DFT results

Within HSE06, an interstitial sodium atom (Na_{i}) in orthorhombic antimony trisulfide (remark: this charge state isn't settled) is found to have a minimum Na–S interatomic distance in charge state -1 of 2.58 Å.